Simulation summary

Crystal; Space group; System; Functional; Result
Ca6As3O2; I4/mmm; neutral vacant arsenic site (Va(As)) (8-fold site), supercell size: 33 atoms; r2SCAN meta-GGA; density of states within about 0.4 eV of the Fermi level 0.080 states/eV per atom
Nb2Cr3Co; R-3m; neutral cobalt-on-niobium antisite (Co(Nb)), supercell size: 24 atoms; HISS; "density of states within about 0.4 eV of the Fermi level 0.368 states/eV per atom; spin polarisation near the Fermi level 0.98 %; net spin moment of the cell 19.44 μB; largest spin moment on one atom 2.255 μB"
Sn2Ge3C; Cm; aluminum substitutional on germanium (Al(Ge)) (next to 1 Ge and 3 Sn), sublattice concentration 1/18; r2SCAN meta-GGA; density of states within about 0.4 eV of the Fermi level 0.090 states/eV per atom
MgTiAuAg; F-43m; -; HSE12; density of states within about 0.4 eV of the Fermi level 0.423 states/eV per atom
VW5N6; P-6m2; -; rMS-RPBEl; density of states within about 0.4 eV of the Fermi level 0.484 states/eV per atom
CaCu4Si3; P4/mmm; -; r2SCAN meta-GGA; density of states within about 0.4 eV of the Fermi level 0.350 states/eV per atom
Zr2TiRh3; Immm; -; r²SCAN+rVV10; density of states within about 0.4 eV of the Fermi level 0.512 states/eV per atom
Ag2ZnAlTe4; I-4; -; WC; density of states within about 0.4 eV of the Fermi level 0.523 states/eV per atom
YHfGe; P4/nmm; neutral Hf vacancy, 24-atom cell; r²SCAN+SOC; density of states within about 0.4 eV of the Fermi level 0.791 states/eV per atom
Zr5In; P-62m; lead substitutional on indium (Pb(In)), sublattice concentration 1/6; r2SCAN meta-GGA; density of states within about 0.4 eV of the Fermi level 0.928 states/eV per atom
BaSrTiRuO6; F-43m; -; AM05; "density of states within about 0.4 eV of the Fermi level 0.335 states/eV per atom; spin polarisation near the Fermi level -23.55 %; largest spin moment on one atom 1.285 μB"
Zr4NiCu; P4/mcc; -; r²SCAN+SOC; density of states within about 0.4 eV of the Fermi level 1.114 states/eV per atom